DFT results

compound & symmetry & case & theory & G0W0 electron lifetime at 2 eV [fs] & G₀W₀ IMFP for 2 eV electrons [nm] & G0W0 hole lifetime at 2 eV [fs] & inelastic scattering length of holes at 2 eV in the G0W0 approximation [nm] & G₀W₀ IMFP for 5 eV electrons [nm] \\
\hline
Ca3NiN & Cmcm & start: r²SCAN & G0W0@r2SCAN & 2.9 & 0.9 & 3.9 & 0.5 & 0.4 \\